Calculated properties

[PBE] NaSbSe2 in R-3m: calculated band gap = 0.6 eV [measured: NaSbSe2 (Fm-3m): band gap 1.3 eV (298 K, approximate)]